Simulation summary

r²SCAN run on Ge2Ru3O10 (space group Cmmm) finished: formation energy = -1.41 eV/atom